First-principles data

La6CBi2 (space group Fm-3m) by r2SCAN+rVV10 -> lightness in the CIE L*a*b* color space 65, a* value 14, CIELAB b* -13, C* 19